Crystal; Space group; Case; Method; Remark; Result
Ta₂N; P3̄1m; potassium impurity atoms dissolved, Δμi ≤ 0 and vacancy E_f ≥ 0 as the only bounds on the rich limits, no limits from other compounds; optB86b-vdW on r2SCAN geometries; the same calculation in r2SCAN missed its lab check; "activation energy for Ta-vacancy-mediated diffusion at equilibrium under Ta-rich conditions, referenced to the most stable site 6.14 eV; activation energy for Ta-vacancy-mediated diffusion at equilibrium under N-rich conditions, referenced to the most stable site 4.59 eV"
Ta₂C; P3̄m1; rhenium impurity atoms dissolved, Δμi ≤ 0 and vacancy E_f ≥ 0 as the only bounds on the rich limits, no limits from other compounds; r2SCAN meta-GGA; "this method missed its lab check; this route is in doubt"; "activation energy for Ta-vacancy-mediated diffusion at equilibrium under Ta-rich conditions, referenced to the most stable site 9.01 eV; activation energy for Ta-vacancy-mediated diffusion at equilibrium under C-rich conditions, referenced to the most stable site 7.91 eV"
TaC; Fm3̄m; antimony impurity atoms dissolved, Δμi ≤ 0 and vacancy E_f ≥ 0 as the only bounds on the rich limits, no limits from other compounds; optB86b-vdW on r2SCAN geometries; the same calculation in r2SCAN missed its lab check; "activation energy for Ta-vacancy-mediated diffusion at equilibrium under Ta-rich conditions, referenced to the most stable site 8.19 eV; activation energy for Ta-vacancy-mediated diffusion at equilibrium under C-rich conditions, referenced to the most stable site 7.59 eV"
TaN; P6̄2m; scandium impurity atoms dissolved, Δμi ≤ 0 and vacancy E_f ≥ 0 as the only bounds on the rich limits, no limits from other compounds; r2SCAN meta-GGA; "this method missed its lab check; may not be converged with the cell's size; this route is in doubt"; "activation energy for Ta-vacancy-mediated diffusion at equilibrium under Ta-rich conditions, referenced to the most stable site 7.03 eV; activation energy for Ta-vacancy-mediated diffusion at equilibrium under N-rich conditions, referenced to the most stable site 4.33 eV"
TaSi2; P6222; dissolved Sc, rich limits set by the pure elements or spontaneous vacancies, ignoring other compounds; RPBE on r2SCAN geometries; "the same calculation in r2SCAN missed its lab check; this route is in doubt"; "activation energy for Ta-vacancy-mediated diffusion at equilibrium under Ta-rich conditions, referenced to the most stable site 8.30 eV; activation energy for Ta-vacancy-mediated diffusion at equilibrium under Si-rich conditions, referenced to the most stable site 6.96 eV"